Calculated properties

PET-OMat-S (machine-learned potential) predicts that HfFePd6 (space group P4/mmm) (-1.6% biaxial strain in the (001) plane) has a volume of 15.2 A^3/atom.